Task: estimate the SOGGA result for NaAgAlF6 in C2.
Answer: density of states within about 0.2 eV of the Fermi energy 0.837 states/eV per atom

Q: What does r2SCAN give for Na3LiH4S4 in P1?
A: The CBM effective mass is 0.46 m_e.